First-principles data

Formula & Symmetry & Theory & Elastic constant C$_{33}$ [GPa] & Elastic constant C$_{44}$ [GPa] & Poisson's ratio (Voigt–Reuss–Hill average) \\
\hline
BaCu2Si & P63/mmc & DFT (PBEsol) & 106.6 & 11.57 & 0.302 \\